- Sc$_3$In$_2$N$_5$ (scandium indium nitride) (R$\bar{3}$m): PET-MAD-S 1.6+D3(BJ) (machine-learned potential) compression modulus 204 GPa
- Be$_3$Y$_2$As$_4$ (beryllium yttrium arsenide) (P$\bar{6}$m2): PBEsol compression modulus 68 GPa